Compound	Space group	Functional	Remark	Formation energy referenced to the R3̄m phases of AgCoS₂ and AgCoSe₂ [meV per atom]
monoclinic Ag₃Co₃Se₅S	No. 8	MACE-MPA-0+D3(BJ) (machine-learned potential)	doubtful: the cell and its end members may not have kept one structure	2.645